{"compound": "an antiparallel bilayer of PtSe2 on HfS2 in AbC BaC stacking", "system": "sites lettered from the bottom, anions in capitals, strained to a common lattice", "method": "optB86b-vdW", "remark": "not checked against measurements", "calculated band gap Eg [eV]": 0.3}
{"compound": "Si-doped polar orthorhombic HfO₂ (Pca2₁) with Si on 6.25% of cation sites", "system": "ε = -3% (biaxial), (001) film, Hf₃₀Si₂O₆₄ SQS supercell, uniform P reversal, spacer and polar layers trading places", "method": "HSE06 on r2SCAN+rVV10 geometries", "calculated band gap Eg (at the transition state) [eV]": 6.0}
{"compound": "wurtzite-structure GaN containing 25 at.% zinc and 8.33 at.% tungsten relative to total cations", "system": "fully relaxed, single Ga₃₂Zn₁₂W₄N₄₈ SQS", "method": "PBEsol", "remark": "the same calculation in HSE06 missed its lab check", "calculated band gap Eg (counting any defect levels) [eV]": 0.2}
{"compound": "rutile TiO₂ with 1 Ti replaced by Be and 1 oxygen vacancy in a supercell of 12 formula units", "system": "stress-free P1 structure, lowest-energy arrangement identified", "method": "r2SCAN+rVV10", "remark": "not checked against measurements", "calculated band gap Eg [eV]": 2.4}
{"compound": "180° DW on (314̄0) in wurtzite-type SiC", "system": "IDB*, kink density 1 per 3.5 cells, wall displacement via kink migration, εxx = εyy = +2% with z along the polar axis", "method": "r2SCAN+rVV10", "remark": "not checked against measurements; small changes of the gap are unreliable", "calculated band gap Eg (of a single domain, on the supercell's k-mesh) [eV]": 2.8, "calculated band gap Eg (with the walls, on the supercell's k-mesh) [eV]": 2.7, "valence band maximum referenced to the monodomain VBM [eV]": 0.11, "ΔE_CBM (vs. single domain) [eV]": 0.03}
{"compound": "oxygen-deficient antipolar Pbca HfO₂ with cation fractions of 12.5% Gd and 6.25% Ge compensated by vacancies at 3.12% of the oxygen positions", "system": "fully relaxed, single Hf₂₆Gd₄Ge₂O₆₂ SQS", "method": "r2SCAN+rVV10", "remark": "not checked against measurements; a more distorted form of the stress-free antipolar phase is lower; 4f levels left out", "calculated band gap Eg (counting any defect levels) [eV]": 4.2}
{"compound": "Al/F co-substituted polar orthorhombic HfO₂, Al at 12.5% of the cation sublattice and F at 6.25% of the anion sublattice", "system": "no applied stress, one quasirandom Hf₂₈Al₄O₆₀F₄ supercell, single-domain homogeneous reversal by way of the T phase (P4_2/nmc)", "method": "HSE06 on r2SCAN+rVV10 geometries", "remark": "a more distorted form of the stress-free polar phase is lower; the tetragonal structure is distorted", "calculated band gap Eg (at the transition state) [eV]": 6.1}
{"compound": "wurtzite AlN with Mg on 8.33% of the cation sites and Zr on 8.33% of the cation sites", "system": "(0001) film at +1% biaxial strain, one quasi-random Al40Mg4Zr4N48 cell", "method": "HSE06 on r2SCAN+rVV10 geometries", "remark": "this method missed its lab check", "calculated band gap Eg (counting any defect levels) [eV]": 3.7}
{"compound": "Gd/F co-substituted polar orthorhombic ZrO₂, Gd at 3.12% of the cation sublattice and F at 1.56% of the anion sublattice", "system": "no applied stress, Zr₃₁GdO₆₃F quasirandom supercell (one configuration), homogeneous reversal via polar-spacer layer interchange", "method": "HSE06 on r2SCAN+rVV10 geometries", "remark": "4f levels left out", "calculated band gap Eg (at the transition state) [eV]": 5.8}
{"compound": "Ti-doped polar orthorhombic ZrO₂ (Pca2₁) with Ti on 6.25% of cation sites", "system": "biaxially strained (+3%) (111) film, single Zr₃₀Ti₂O₆₄ SQS, coherent polarization reversal through the tetragonal structure", "method": "HSE06 on r2SCAN+rVV10 geometries", "remark": "the polar phase is strongly distorted", "calculated band gap Eg (at the transition state) [eV]": 4.7}
{"compound": "TiO₂:Si (rutile, 1 Si_Ti in 8 f.u.)", "system": "(101) layer lattice-matched to SnO₂ by in-plane strain, P1 symmetry", "method": "DD-PBE0 on r2SCAN+rVV10 geometries", "remark": "not checked against measurements", "calculated band gap Eg [eV]": 3.6}
{"compound": "Al-doped polar orthorhombic Hf₀.₅Zr₀.₅O₂ (Pca2₁) with Al on 6.25% of cation sites and charge-compensating vacancies on 1.56% of O sites", "system": "fully relaxed, single Hf₁₅Zr₁₅Al₂O₆₃ SQS", "method": "r2SCAN+rVV10", "remark": "not checked against measurements", "calculated band gap Eg (counting any defect levels) [eV]": 4.0}
{"compound": "tetragonal (P42/nmc) HfO2 with Al on 3.12% of the cation sites and F on 1.56% of the anion sites", "system": "stress-free, one quasi-random Hf31AlO63F cell", "method": "HSE06 on r2SCAN+rVV10 geometries", "remark": "not checked against measurements; the tetragonal cell is distorted, and is tetragonal only on average", "calculated band gap Eg (counting any defect levels) [eV]": 6.2}
{"compound": "anatase TiO₂ with 1 Mg_Ti + 1 Mg_i per 16 f.u.", "system": "lowest-energy ordering found, stress-free Pmm2 structure", "method": "HSE06 on r2SCAN+rVV10 geometries", "remark": "not checked against measurements", "calculated band gap Eg [eV]": 3.5}
{"compound": "Ti-doped polar orthorhombic Hf₀.₅Zr₀.₅O₂ (Pca2₁) with Ti on 6.25% of cation sites", "system": "biaxially strained (-3%) (111) film, single Hf₁₅Zr₁₅Ti₂O₆₄ SQS, coherent polarization reversal through the tetragonal structure", "method": "HSE06 on r2SCAN+rVV10 geometries", "calculated band gap Eg (at the transition state) [eV]": 4.6}
{"compound": "AbA-BcB-AbA-BaB-AcA-stacked 5-layer WSe₂", "system": "site letters run upward through the stack, cations lowercase and anions uppercase", "method": "HSE06 on r2SCAN+rVV10 geometries", "remark": "not checked against measurements", "calculated band gap Eg [eV]": 1.6}